Simulation summary

Q: What does DFT-r2SCAN give for tantalum manganese silicide (TaMnSi) [#189]?
A: The states at Fermi level with spin-orbit coupling is 0.51 per eV per atom and the cohesive energy with spin-orbit coupling is 5.69 eV/atom.

Task: estimate the DFT-r2SCAN result for intermetallic Ti5TaCo6 [#71].
Answer: states at Fermi level with spin-orbit coupling 0.63 per eV per atom and cohesive energy with spin-orbit coupling 5.24 eV/atom